Simulation summary

With DFT (PBEsol), we obtain for ordered LiBr0.25Cl0.75 (space group Pm-3m) a volume per atom of 17.2 Å3/atom. With DFT (LDA), we obtain for VNi2 (space group Immm) (lattice fixed to that of VPt2) a DOS within ~0.2 eV of EF of 1.129 states/eV per atom and an average electron speed at the Fermi level of 2.775 10⁵ m/s.